Computed values

With HSE, we obtain for substitutional Pt on the La site in hexagonal lanthanum(III) oxide a nearest-neighbour Pt–O distance, charge state -3 of 2.01 Å and a displacement of Pt from the lattice site in charge state -3 of 1.29 Å.